Computed values

Crystal	Space group	Case	Theory	Result
Mn3HgSe3Te	P3m1, trigonal	ferromagnetic (11-20) planes stacked antiferromagnetically	MVS	largest atomic spin magnetic moment 4.418 μB
AuCuO2	R-3m	-	r²SCAN	DOS within ~0.2 eV of E_F 0.466 states/eV per atom; mean carrier speed at the Fermi energy 3.456 10⁵ m/s
copper bismuth oxide (CuBiO2)	P21/m, monoclinic	-	GGA-PBEsol	atomic volume 16 Å³/atom
chalcopyrite cadmium silicon arsenide	-	-2.25% (100) biaxial strain, out-of-plane dimension fixed	PET-OMat-S (machine-learned potential)	elastic strain energy 10.65 meV per atom; average in-plane stress (σ_xx + σ_yy)/2 (tensile > 0) -3.225 GPa